First-principles data

At the vdW-DF2 level, an As-for-Se substitution (site 7 of 10) in trigonal zirconium tin platinum selenide ZrSnPt₃Se₁₀ (#156) (substituted fraction x = 1/30) shows a density of states within about 0.4 eV of the Fermi energy of 0.257 states/eV per atom.